Sr_Hf–V_O in ferroelectric orthorhombic hafnium oxide (lowest formation energy configuration for each q) was studied in DD-r²SCAN (remark: not checked against measurements), where its lowest eigenvalue of the elastic dipole tensor in charge state 0 (positive for lattice expansion) equals 9.6 eV, its second-largest principal component of the elastic dipole tensor for charge state 0 (positive if the defect expands the lattice) equals 12.1 eV and its largest eigenvalue of the defect force-dipole tensor at charge 0 (positive when the defect expands the lattice) equals 16.5 eV. Within DD-r²SCAN, Sn_Si–V_Si in quartz (silica) (space group P3_221) (lowest formation energy configuration for each q) (remark: depends on the cell's size; not checked against measurements) is found to have a lowest eigenvalue of the elastic dipole tensor in charge state 0 (positive for lattice expansion) of -14.2 eV, a second-largest principal component of the elastic dipole tensor for charge state 0 (positive if the defect expands the lattice) of 2.8 eV and a largest eigenvalue of the defect force-dipole tensor at charge 0 (positive when the defect expands the lattice) of 5.5 eV. An ordered monolayer of the aminosilane C14H16F17NSi (O-H* + R-SiMe2(NMe2) → O-SiMe2R* + HNMe2, R = 1H,1H,2H,2H-perfluorodecyl) on Si(111), with one OH on each top Si atom (coverage 2.61 molecules nm⁻², 1 per surface cell) was studied in rev-vdW-DF2, where its total number of gauche linkages in the tails equals 0 per cell, its ⟨N_bonds⟩ (molecule–surface) equals 1 per molecule and its bond length between the molecule's anchoring Si atom and the substrate O equals 1.68 Å. A Ga atom (bonded to 4 O; 3.41 Å from the defect) at an O vacancy (charge 0; the missing O was bonded to 3 Ga; nearest metals Ga at 1.4 Å, Ga at 1.5 Å, Ga at 2.8 Å, Ga at 3.2 Å and Ga at 3.3 Å) in amorphous Ga2O3 (a-Ga2O3) was studied in HSE06 on r²SCAN geometries (remark: such values missed their lab check; a learned potential made the glass), where its ⁷¹Ga quadrupolar coupling constant C_Q equals 10.9 MHz. Cl_O–Hf_Al in α-alumina (charge +1, spin 1/2, about C1 symmetry, nucleus: Al with 6 O at 1.81 to 1.99 Å, 3.19 Å from the atom with the most spin) was studied in hybrid DFT (HSE06), where its quadrupole coupling constant C_Q(²⁷Al) equals -3.89 MHz, its η_EFG equals 0.70, its N↑ − N↓ in the atom's Voronoi cell equals 0.006 electrons, its s-orbital spin population in the atom's PAW sphere equals 0.002 electrons, its N_p↑ − N_p↓ in the atom's PAW sphere equals 0.001 electrons and its d-orbital spin population in the atom's PAW sphere equals 0.002 electrons. Within r²SCAN with semicore states, a Zn atom (bonded to 4 O at 1.94 to 2.03 Å) (the higher in coupling of 2 such) in gallium zinc oxide (amorphous, 1 Ga per 2 Zn) (quenched, defect-free, sample ID 5) (remark: such values missed their lab check; a learned potential made the glass) is found to have a C_Q(⁶⁷Zn) of 22.0 MHz. Ti_La in hexagonal lanthanum oxide (charge +2, spin 1/2, about Cs symmetry, nucleus: La with 7 O at 2.34 to 2.80 Å, 2.8 Å from the atom with the most spin, mean of 2 alike) was studied in r²SCAN on HSE06 geometries (remark: the isotropic part lacks core polarization), where its A_iso(¹³⁹La) equals -11.8 MHz and its ¹³⁹La dipolar hyperfine term A_dip (A∥ = A_iso + 2A_dip) equals -1.18 MHz. the aqueous cleavage of the Si-N bond of Si(NHSiH3)(NH2)2-NH2 (a cluster model of silicon nitride) by water (helped by H3PO4) (3 further explicit waters, etchant at 1 mol/L, associative path) was studied in ωB97M-V/SMD//B3LYP-D4 (remark: this method missed its lab check), where its electronic energy of TS2 (2 H transfers) relative to the separated reactants equals -88.5 kJ/mol and its electronic energy of INT3 (adduct) relative to the separated reactants equals -149.5 kJ/mol. Within HSE06-D3(BJ)//r²SCAN+rVV10, the reaction Co(THF)* + THF(g) → Co(THF)2* at the added Co atom (originally bonded to 4 Cl) on CoCl2(10-14) with one added CoCl2 unit (1.49 nm² surface cell) (remark: not checked against measurements) is found to have a reaction energy of ligand uptake of -0.85 eV. B_In in InAlP2 (space group P-4m2) was studied in DFT (r2SCAN), where its Bader charge of the B atom in charge state 0 equals 0.55 e. Within harmonic transition-state theory on rev-vdW-DF2, the SiH3CH3* → SiH2CH3* + H* elementary reaction on Si-terminated PtSi ((011) facet, axes b < a < c) with an Pt precoverage of 17.7 per nm² (surface cell area 1.58 nm²) (remark: this method missed its lab check on clean surfaces' barriers; no saddle was found on the path) is found to have a log10 of the probability of reaction per surface impingement from the gas at 300 °C of 0.0. Within r²SCAN+rVV10, V_O near an interface of the Al-doped HfO2/SiO2/Si(001) stack (0.8 Å into the amorphous SiO2 from interface 2, the first interface of SiO2 with HfO2, total charge 0, reaction: Si-Si + a free H atom → Si• + H-Si, or a bridge of H) (remark: one path at one site in one model; may include a change elsewhere in the stack; not checked against measurements) is found to have a reverse energy barrier of 0.91 eV.